First-principles data

We ran HSE06 on a defect pair of a native N interstitial and H in an interstitial position (N(i)–H(i)) in wurtzite gallium nitride (charge +1, spin 1/2, about C1 symmetry, nucleus: N with 1 H at 1.03 Å, 1 N at 1.34 Å and 2 Ga at 1.97 to 1.99 Å, part of the defect, 1.34 Å from the atom with the most spin) and found that its principal ¹⁴N hyperfine value (smallest in size) is -7.55 MHz, its principal ¹⁴N hyperfine value (middle in size) is -8.44 MHz, its principal ¹⁴N hyperfine value (largest in size) is 25.4 MHz and its core-polarization part of the isotropic ¹⁴N hyperfine coupling is -10.2 MHz. When Fe on Si's site in β-Si3N4 (P63/m) (charge -1, spin 5/2, about Cs symmetry, nucleus: N with 2 Si at 1.69 Å and 1 Fe at 1.90 Å, 1.9 Å from the atom with the most spin) is calculated with HSE06, the principal ¹⁴N hyperfine value (smallest in size) is 4.19 MHz, the principal ¹⁴N hyperfine value (middle in size) is 6.18 MHz, the principal ¹⁴N hyperfine value (largest in size) is 7.32 MHz and the core-polarization part of the isotropic ¹⁴N hyperfine coupling is -1.50 MHz. We ran HSE06 on a defect pair of a vacant N site and a C-for-N substitution (VN–CN) in wurtzite aluminum nitride (charge -1, spin 1/2, about Cs symmetry, nucleus: N with 4 Al at 1.86 to 1.91 Å, 1.9 Å from the atom with the most spin, mean of 2 alike) and found that its principal ¹⁴N hyperfine value (smallest in size) is 12.9 MHz, its principal ¹⁴N hyperfine value (middle in size) is 13.0 MHz, its principal ¹⁴N hyperfine value (largest in size) is 17.3 MHz and its core-polarization part of the isotropic ¹⁴N hyperfine coupling is -1.10 MHz. When Al on Si's site next to interstitial H in Si2N2O (Cmc21) (charge +1, spin 1/2, about C1 symmetry, nucleus: N with 3 Si at 1.72 to 1.76 Å, 2.76 Å from the atom with the most spin) is calculated with HSE06, the principal ¹⁴N hyperfine value (smallest in size) is 1.83 MHz, the principal ¹⁴N hyperfine value (middle in size) is 1.93 MHz, the principal ¹⁴N hyperfine value (largest in size) is 10.6 MHz and the core-polarization part of the isotropic ¹⁴N hyperfine coupling is -2.74 MHz.